Q: What does r²SCAN give for CaBiBO$_{4}$ (space group C2/m)?
A: The electron effective mass m* is 0.70 m₀.

Task: estimate the r2SCAN+rVV10 result for MgCd$_{2}$Zn$_{2}$O$_{5}$ (space group R3m).
Answer: electron effective mass m* 0.16 m₀

Task: estimate the r2SCAN+D3(BJ) result for Mg$_{2}$HgZnSe$_{4}$ (space group Pmm2).
Answer: electron effective mass m* 0.15 m₀

Q: What does r2SCAN+D4 give for Mg2CdZnSe4 (space group P-4m2)?
A: The electron effective mass m* is 0.17 m₀.

Task: estimate the r²SCAN result for Na2YAgBr6 (space group R3).
Answer: electron effective mass m* 0.57 m₀

Task: estimate the GGA-PBEsol result for RbBaF$_{3}$ (space group R3c).
Answer: electron effective mass m* 0.53 m₀

Task: estimate the TASK result for RbKTe (space group P4/nmm).
Answer: electron effective mass m* 0.35 m₀

Task: estimate the r²SCAN result for MgCd$_{2}$HgS$_{4}$ (space group I$\bar{4}$2m).
Answer: electron effective mass m* 0.18 m₀

Q: What does TASK give for MgAs$_{2}$ (space group I4$_{1}$22) (remark: doubtful)?
A: The electron effective mass m* is 0.20 m₀.

Q: What does r2SCAN+D3(BJ) give for YInSe3 (space group R3c)?
A: The electron effective mass m* is 0.30 m₀.

Q: What does r2SCAN+rVV10 give for Y$_{2}$AlGaO$_{4}$S$_{2}$ (space group I4mm)?
A: The electron effective mass m* is 0.33 m₀.

Q: What does r²SCAN give for BaCaF$_{4}$ (space group Cmc2$_{1}$)?
A: The electron effective mass m* is 0.66 m₀.

Task: estimate the LDA result for MgHg$_{3}$Zn$_{2}$S$_{2}$Se$_{4}$ (space group P1) (remark: doubtful: the gap is so narrow that the bands may be inverted).
Answer: electron effective mass m* 0.05 m₀

Q: What does r²SCAN give for LuAlCO (space group R$\bar{3}$m)?
A: The electron effective mass m* is 0.37 m₀.

Q: What does GGA-PBEsol give for MgCdAs$_{4}$ (space group P222$_{1}$) (2 + 2 superlattice)?
A: The electron effective mass m* is 0.24 m₀.

Task: estimate the r²SCAN result for Ti$_{2}$ZrNi$_{4}$Sb$_{4}$ (space group I$\bar{4}$2m).
Answer: electron effective mass m* 1.30 m₀

Q: What does rev-vdW-DF2 give for PdO$_{2}$ (space group P$\bar{3}$m1)?
A: The electron effective mass m* is 0.73 m₀.

Task: estimate the GGA-PBEsol result for LiAgAl2Te3Se (space group Cm) (remark: doubtful).
Answer: electron effective mass m* 0.17 m₀

Task: estimate the r²SCAN result for BeAg₂Br₄ (space group I4̄2m).
Answer: electron effective mass m* 0.32 m₀

Task: estimate the r2SCAN+D3(BJ) result for LuTaSe$_{4}$ (space group P2/c).
Answer: electron effective mass m* 1.24 m₀

Q: What does r2SCAN+D3(BJ)-ATM give for ZnCd$_{2}$C$_{3}$N$_{6}$ (space group C2/m) (remark: doubtful)?
A: The electron effective mass m* is 0.71 m₀.

Q: What does PBEsol+U give for Mg$_{3}$Zn$_{2}$O$_{5}$ (space group R$\bar{3}$m)?
A: The electron effective mass m* is 0.30 m₀.

Task: estimate the SCAN+rVV10 result for CsBe4As3 (space group P4/mmm).
Answer: electron effective mass m* 0.36 m₀

Task: estimate the HSE06 result for Hf$_{2}$CN$_{4}$ (space group P$\bar{3}$m1).
Answer: electron effective mass m* 0.88 m₀

Task: estimate the OFR2 result for Cs$_{2}$SrH$_{4}$ (space group I4/mmm).
Answer: electron effective mass m* 0.73 m₀

Task: estimate the GGA-PBEsol result for Ir$_{4}$As$_{4}$TeSe$_{3}$ (space group R3).
Answer: electron effective mass m* 0.65 m₀

Task: estimate the r2SCAN+SOC result for Zr$_{3}$Pd$_{4}$Bi$_{2}$As$_{2}$ (space group I$\bar{4}$2m).
Answer: electron effective mass m* 0.27 m₀

Task: estimate the HSE12s result for ScAgS2 (space group P-421m) (remark: doubtful).
Answer: electron effective mass m* 0.84 m₀

Task: estimate the r²SCAN result for K$_{3}$Sr$_{3}$P$_{2}$Sb (space group P$\bar{6}$2m).
Answer: electron effective mass m* 0.18 m₀

Task: estimate the LDA result for MgZn$_{4}$SeTe$_{4}$ (space group R3m).
Answer: electron effective mass m* 0.13 m₀

Q: What does r²SCAN give for KLi$_{2}$Bi (space group Pmmn)?
A: The electron effective mass m* is 0.17 m₀.

Q: What does GGA-PBEsol give for Be$_{2}$AsP$_{7}$ (space group P1) (remark: doubtful: the gap is so narrow that the bands may be inverted)?
A: The electron effective mass m* is 0.59 m₀.